First-principles data

When the FeSe2(010)/La2SiO5(100) interface is calculated with r²SCAN+rVV10, the interfacial work of separation is 0.459 J m⁻², the minimum distance across the interface d_min is 3.05 Å and the interface dipole Δ is 0.802 eV.
We ran r²SCAN+rVV10 on the Pt(111)/CoSn(20-21) interface and found that its interfacial work of separation is 3.70 J m⁻², its minimum distance across the interface d_min is 2.50 Å and its contact potential difference (CPD) is 1.02 eV.
When F-43m ZnS(110) on Fm-3m CeO2(110) is calculated with r²SCAN+rVV10, the interfacial work of separation is 1.26 J m⁻², the minimum distance across the interface d_min is 1.97 Å and the interface dipole Δ is 2.50 eV.
We ran r²SCAN+rVV10 on the YVO4(100)/KSmS2(0001) interface and found that its interfacial work of separation is 0.277 J m⁻², its minimum distance across the interface d_min is 2.69 Å and its interface dipole Δ is 2.23 eV.
We ran r²SCAN+rVV10 on P42/mnm SnO2(100) on R-3m KYS2(10-11) and found that its interfacial work of separation is 0.679 J m⁻², its minimum distance across the interface d_min is 2.33 Å and its interface dipole Δ is 1.89 eV.
When the Bi2SiO5(100)/ZnO(11-20) interface is calculated with r²SCAN+rVV10, the interfacial work of separation is 2.21 J m⁻², the minimum distance across the interface d_min is 1.95 Å and the interface dipole Δ is 0.512 eV.
We ran r²SCAN+rVV10 on the Ba2NF(10-14)/Ca2ZnN2(001) interface and found that its interfacial work of separation is 0.594 J m⁻², its minimum distance across the interface d_min is 2.58 Å and its interface dipole Δ is 0.226 eV.
When the Ti5Si4(101)/Cu(111) interface is calculated with r²SCAN+rVV10, the interfacial work of separation is 3.10 J m⁻², the minimum distance across the interface d_min is 2.21 Å and the contact potential difference (CPD) is -0.472 eV.
We ran r²SCAN+rVV10 on the Ca2Si(100)/MgMoN2(0001) interface and found that its interfacial work of separation is 2.40 J m⁻², its minimum distance across the interface d_min is 2.26 Å and its interface dipole Δ is -0.919 eV.
When the Pt(110)/TlBr(110) interface is calculated with r²SCAN+rVV10 (remark: this method failed a lab check: work of separation), the interfacial work of separation is 1.50 J m⁻².
We ran r²SCAN+rVV10 on Cmc21 MoP2(010) on Cmcm NiB(111) and found that its interfacial work of separation is 1.79 J m⁻², its minimum distance across the interface d_min is 2.08 Å and its contact potential difference (CPD) is -0.380 eV.
We ran r²SCAN+rVV10 on the Au(111)/Xe(111) interface (remark: this method failed a lab check: work of separation) and found that its interfacial work of separation is 0.259 J m⁻².
We ran r²SCAN+rVV10 on the AlGaN2(100) [wurtzite (11-20)]/c-BN(110) interface and found that its interfacial work of separation is 1.27 J m⁻², its minimum distance across the interface d_min is 1.45 Å and its interface dipole Δ is -0.988 eV.
When Im-3m Na(110) on Pm-3m YAg(110) is calculated with r²SCAN+rVV10, the interfacial work of separation is 0.975 J m⁻², the minimum distance across the interface d_min is 3.17 Å and the contact potential difference (CPD) is -0.479 eV.
When the Cu15Si4(100)/cubic SrZrO3(100) interface is calculated with r²SCAN+rVV10 (remark: this method failed a lab check: work of separation), the interfacial work of separation is 1.54 J m⁻².
When the Pd(110)/Bi2O2S(021) interface is calculated with r²SCAN+rVV10 (remark: this method failed a lab check: work of separation), the interfacial work of separation is 1.63 J m⁻².